DFT results

Calculations on the bimolecular gas-phase exchange HfH(CH3O)3 + AlH3 → HfH2(CH3O)2 + AlH2(CH3O) with ωB97X-D3(BJ) yield an entropy of the singlet transition state relative to the separated reactants at 298 K and 1 bar of -160.8 J/(mol K) and a zero-point energy correction to the activation enthalpy from separated reactants (singlet pathway) of 13.8 kJ/mol.
With ωB97X-D3(BJ), we obtain for the homogeneous gas-phase protolytic reaction between Hf(CH3O)Cl3 and CH3OH producing Hf(CH3O)2Cl2 and HCl an entropy of the singlet transition state relative to the separated reactants at 298 K and 1 bar of -155.4 J/(mol K) and a zero-point energy correction to the activation enthalpy from separated reactants (singlet pathway) of -7.9 kJ/mol.
Calculations on the reaction of NiCl2 with SiHCl3 to form Ni(SiCl3)Cl and HCl in the gas phase with ωB97X-D3(BJ) (ωB97X-V for some structures) yield an entropy of the singlet transition state relative to the separated reactants at 298 K and 1 bar of -150.6 J/(mol K) and a zero-point energy correction to the activation enthalpy from separated reactants (singlet pathway) of -5.1 kJ/mol.
With ωB97X-D3(BJ), we obtain for the gas-phase ligand exchange GaH2F + SiH4 → GaH3 + SiH3F an entropy of the singlet transition state relative to the separated reactants at 298 K and 1 bar of -136.7 J/(mol K) and a zero-point energy correction to the activation enthalpy from separated reactants (singlet pathway) of 9.3 kJ/mol.
With ωB97X-D3(BJ), we obtain for the reaction of RuCl4 with SiHCl3 to form Ru(SiCl3)Cl3 and HCl in the gas phase (remark: a ground state's spin is unsure) an entropy of the singlet transition state relative to the separated reactants at 298 K and 1 bar of -169.4 J/(mol K) and a zero-point energy correction to the activation enthalpy from separated reactants (singlet pathway) of -1.4 kJ/mol.
With ωB97X-D3(BJ), we obtain for the gas-phase protolysis TaH3Cp2 + PH3 → TaH2(PH2)Cp2 + H2 an entropy of the singlet transition state relative to the separated reactants at 298 K and 1 bar of -140.6 J/(mol K) and a zero-point energy correction to the activation enthalpy from separated reactants (singlet pathway) of 3.2 kJ/mol.
Calculations on Ti(CH3)Cl3 + (CH3)3CNH2 → Ti((CH3)3CNH)(CH3)Cl2 + HCl (protonolysis, gas phase) with ωB97X-D3(BJ) yield an entropy of the singlet transition state relative to the separated reactants at 298 K and 1 bar of -169.3 J/(mol K) and a zero-point energy correction to the activation enthalpy from separated reactants (singlet pathway) of -12.7 kJ/mol.
With ωB97X-D3(BJ), we obtain for the gas-phase abstraction Rh(MeCp)(chd) + F → Rh(cyclo[CH2CHCHCHCHCH])(MeCp) + HF (chd: 1,3-cyclohexadiene) an entropy of activation at 298 K and 1 bar (doublet pathway, from separated reactants) of -124.1 J/(mol K) and a vibrational zero-point component of Δ‡H on the doublet PES referenced to the separated reactants of -13.9 kJ/mol.